BaCu$_{4}$S$_{3}$ in #123
functional: HSE
computed least direct gap: 1.04 eV

Pt/Co$_{3}$/Cu$_{1}$ stack under −2% strain
functional: spin-polarised PBEsol
work function: 4.64 eV

MoS2 with 50% WS2, doped with 10^20.63 cm⁻³ Nb, grown at 900 °C with anion share 0.75 and 10^−3.5 bar of hydrogen, annealed at 425 °C
functional: our DFT code (r2SCAN)
remark: hydrogen from H2 or its compound with the anion, whichever gives it the lower chemical potential
log10 of the holes per cm³: 20.63
acceptor level: 0.104 eV
log10 of the solubility per cm³: 20.72
supersaturation: -0.0594 eV

NaTl3OBr2 in Imm2
functional: rev-vdW-DF2
computed band gap: 1.0 eV

Heusler MgNi$_{2}$Sb
functional: r2SCAN+rVV10
net magnetic moment: 0.0 μB/atom

Fe Σ3(111) grain boundary co-doped with Hf and W
functional: spin-polarised PBE
segregation energy: -0.959 eV per solute
segregation energy of the least bound solute: -0.745 eV
boundary expansion: 1.47 Å

(10$\bar{1}$0)-oriented actinium mononitride surface in #186
functional: r2SCAN+rVV10
surface energy: 0.9 J/m2

sample of GaP grown at 1000 °C (anion share 0.58) with 10^19 Be and 10^20.7 Sb dopant atoms per cubic centimeter
functional: VASP (PBEsol)
log10 of the holes per cm³: 18.94
acceptor level: 0.0392 eV
supersaturation: 0.258 eV